HSE06+SOC run on InAs/Hg0.3125Mg0.6875S0.5Te0.5 interface grown on GaSb(110) finished: hole barrier from the first layer into the second = 0.556 eV, calculated first layer's gap = 0.253 eV, calculated second layer's gap = 1.617 eV
r²SCAN with HSE06 band edges run on YC2/α-Ga2O3(0001) Schottky junction (remark: this method failed its lab check) finished: electron barrier = -0.50 eV, hole barrier = 5.12 eV
r²SCAN run on Ga-doped type-A CoSi2/Si(111) interface (Ga on Si site), 1.95×10¹⁴ per cm² (remark: an idealized interface; this method failed its lab check) finished: shift of the electron barrier (doped less clean) = 0.14 eV
r²SCAN+rVV10 with HSE06 band edges run on Fe4N(110)/HgCdTe2(100) [zincblende (110)] (remark: this method failed a lab check: a barrier's change between two metals on one substrate) finished: electron barrier = -0.31 eV, hole barrier = 0.74 eV
r²SCAN run on Tm/InGaP2(110) Schottky junction finished: interface energy = -3.59 J/m²
r²SCAN+rVV10 with HSE06 band edges run on AlAs(110) deposited on Y2Ti2O7(110) finished: valence offset (film less substrate) = 1.43 eV, conduction offset (film less substrate) = -1.10 eV
r²SCAN+rVV10 run on Ir(100) on top of TiO2(112) (I4_1/amd) finished: shortest distance across = 2.04 Å, interface dipole = 0.16 eV
r²SCAN+rVV10 run on cubic CdSe(110) on top of CdSnP2(101) finished: work of separation = 0.73 J/m², shortest distance across = 2.51 Å, interface dipole = 0.50 eV
r²SCAN with HSE06 band edges run on crystalline HfMoN2 on an a-Al2O3 substrate (remark: a learned potential made the glass; doubtful) finished: hole barrier = 5.115 eV
r²SCAN+rVV10 with HSE06 band edges run on SnSb2Te4(0001) deposited on ZnTe(111)B finished: valence offset (film less substrate) = 1.15 eV, conduction offset (film less substrate) = -0.67 eV
r²SCAN with HSE06 band edges run on crystalline V3WN4 on an a-HfO2 substrate, with 7 interfacial O atoms per nm² (remark: a learned potential made the glass; doubtful) finished: hole barrier = 2.49 eV
HSE run on ZnSnP2(100) deposited on ZnGeAs2(100), fit 2 (remark: not checked against measurements) finished: valence offset (film less substrate) = -0.44 eV, conduction offset (film less substrate) = 0.24 eV